Calculated properties

Within r²SCAN, a (010) slab of Ag8In3 in P2_1/m is found to have a surface energy σ of 0.8 J m-2.
A (111) slab of Ag3BiTe4 in P2/m was studied in r2SCAN+rVV10, where its surface energy σ equals 0.3 J m-2.